First-principles data

At the r2SCAN level, Co8N [Fm-3m] shows a plasma frequency of 3.15 eV, a rms Fermi velocity of 2.16 ×10⁵ m/s, a resistivity times mean free path of 12.7 ×10⁻¹⁶ Ω m² and a spin polarisation of current of 0.0 %.